{"formula": "MgTaO3", "sg": "Pm-3m", "xc": "CHGNet 0.3.0 (machine-learned potential)", "remark": "without LO-TO splitting", "highest Γ-point phonon frequency [cm-1]": 504}
{"formula": "monoclinic Li6Hf2O7", "sg": "C2/c", "case": "-2.4% [100] uniaxial strain", "xc": "PBE", "m_h* (harmonic average over directions) [m0]": 1.311, "strain energy [meV atom⁻¹]": 3.954, "stress along the uniaxial loading direction (positive for tension) [GPa]": -4.804}
{"formula": "monoclinic HfTi3O8", "sg": "Cm", "xc": "HSE06", "calculated bandgap [eV]": 4.43}
{"formula": "rhombohedral Co3Pt3Fe2", "sg": "R3m", "xc": "PBE", "density of electronic states g(E) within roughly 0.2 eV on either side of the Fermi level [states/eV per atom]": 1.038, "electron spin polarization in an energy window around E_F [%]": -63.32, "highest spin magnetic moment among all atomic sites [μB]": 2.866}
{"formula": "marcasite FeTe2", "sg": "Pnnm", "case": "-1% [010] uniaxial strain", "xc": "PET-OMat-S (machine-learned potential)", "lowest Γ-point phonon frequency excluding acoustic modes (imaginary reported as negative) [cm-1]": 98.71}
{"formula": "rhombohedral Y2ScInN4", "sg": "R3m", "case": "(11-20)-plane biaxial strain: +1%, cell clamped out of plane", "xc": "PBE", "m_h* (harmonic average over directions) [m0]": 0.443, "strain energy [meV atom⁻¹]": 3.138, "mean in-plane stress σ_∥ (positive = tensile) [GPa]": 3.846}
{"formula": "rock-salt YS", "sg": "Fm-3m", "xc": "r2SCAN", "bulk modulus B [GPa]": 100, "observed": "bulk modulus 93 GPa"}
{"formula": "cubic PdSe2", "case": "(001)-plane biaxial strain: +4.5%, cell clamped out of plane", "xc": "r²SCAN+rVV10", "density of electronic states g(E) within roughly 0.4 eV on either side of the Fermi level [states/eV per atom]": 0.588}